{"compound": "BaPdHgGa", "space_group": "R3m", "method": "PET-MAD-S 1.6 (machine-learned potential)", "remark": "without LO-TO splitting", "highest-frequency Γ mode without LO–TO splitting [cm-1]": 158}